Within RPBE-D3//r²SCAN+rVV10, ZrCl4 adsorbed on silicon (100)-(2×1) terminated with one Cl per dimer atom (coverage 0.85 per nm², intact) (remark: not checked against measurements) is found to have an adsorption energy (negative if bound) of -0.29 eV.
HCl adsorbed on α-cristobalite SiO2(101) with 4.9 F per nm² (coverage 0.61 per nm², intact) was studied in ωB97M-V//r²SCAN+rVV10 (remark: not checked against measurements), where its adsorption energy (negative if bound) equals -0.22 eV.
Within rev-vdW-DF2, HexSH adsorbed on Ru(0001), with a quarter layer of O in hcp hollows (2×2) (coverage 0.99 per nm², intact) (remark: not checked against measurements) is found to have an adsorption energy (negative if bound) of -1.93 eV.
Within r²SCAN+rVV10, S(ads) on bare Rh(111), atomic adsorption (coverage 1.01 per nm²) (remark: this method missed its lab check) is found to have an adsorption energy (negative if bound) of -5.74 eV.
Within RPBE//rev-vdW-DF2, NH3 adsorbed on Mo(110) with a precoverage of 1.1 C6H6 nm⁻² (1.75 nm² cell) (remark: the same calculation in rev-vdW-DF2 missed its lab check on clean surfaces) is found to have an adsorption energy (negative if bound) of -0.56 eV.
SiMe2(NMe2)2 adsorbed on fluorinated monoclinic HfO2(-111), with 18.3 F per nm² (coverage 0.76 per nm², intact) was studied in r²SCAN+rVV10 (remark: not checked against measurements; the surface is metastable, as it has a lower form; a bond of the surface opens), where its adsorption energy (negative if bound) equals -1.82 eV.
ReO3Me adsorbed on bare Cu(111) (coverage 1.14 per nm², intact) was studied in rev-vdW-DF2 (remark: the same calculation in r2SCAN+rVV10 missed its lab check), where its adsorption energy (negative if bound) equals -0.53 eV.
Ti(NMe2)4 adsorbed on Si0.5Ge0.5(100)-(2×1), with one H on each dimer atom (coverage 0.82 per nm², intact) was studied in ωB97M-V//r²SCAN+rVV10 (remark: not checked against measurements; one random arrangement of the alloy), where its adsorption energy (negative if bound) equals -0.77 eV.
Within HSE06-D3//r²SCAN+rVV10, ZrCp(NMe2)3 adsorbed on fluorinated α-Al2O3(0001), with 15.3 bridging F per nm² (coverage 0.73 per nm², intact) (remark: not checked against measurements) is found to have an adsorption energy (negative if bound) of -0.76 eV.
Si(nPr)Cl3 adsorbed on amorphous Si3N4 with 4.3 NH2 and 4.3 NH per nm² (coverage 0.86 per nm², intact) was studied in HSE06-D3//r²SCAN+rVV10 (remark: not checked against measurements; one small patch, and a learned potential made the glass; the surface is metastable, as it has a lower form), where its adsorption energy (negative if bound) equals -0.85 eV.
SiI3N(C(CH3)(NCH3))(CH3) adsorbed on Si-terminated MnP-type RhSi(011) (axes b < a < c) was studied in r²SCAN+rVV10//rev-vdW-DF2 (remark: the same calculation in rev-vdW-DF2 missed its lab check; a lower, chelated state may have been missed), where its adsorption energy (negative if bound) equals -1.64 eV and its formation energy (against CH4(g), NH3(g), SiH4(g), HI(g) and H2(g)) equals 0.70 eV.
Within r²SCAN+rVV10//rev-vdW-DF2, PtO2* on Pt(111) (remark: the same calculation in rev-vdW-DF2 missed its lab check) is found to have an adsorption energy (negative if bound) of -3.65 eV and a formation energy (against Pt(s), H2O(g) and H2(g)) of 3.21 eV.